Calculations on vanadium (V, which isn't a vacancy) on B's site in BN (F-43m) (charge 0, spin 1, about Td symmetry, nucleus: B with 4 N at 1.52 to 1.58 Å, 2.61 Å from the atom with the most spin, mean of 12 alike) with DD-PBE0 on HSE06 geometries yield an a_iso(¹¹B) of 7.12 MHz, a dipolar hyperfine coupling T of ¹¹B (A∥ = a_iso + 2T) of 1.40 MHz, an e²qQ/h for ¹¹B of 0.34 MHz and a N↑ − N↓ in the atom's Voronoi cell of 0.010 electrons.